First-principles data

| Crystal | Case | Theory | Remark | Spin density integrated over the atom's Voronoi cell [electrons] |
|---|---|---|---|---|
| monoclinic hafnium oxide | pair made of N replacing O and Si replacing Hf, charge 0, spin 1/2, on the O site with 4 Hf at a mean 2.20 Å, about C1 symmetry, nucleus: Hf with 6 O at 2.01 to 2.30 Å and 1 N at 2.38 Å, 2.38 Å from the atom with the most spin | DD-PBE0 on HSE06 geometries | this charge is never the stable one | 0.001 |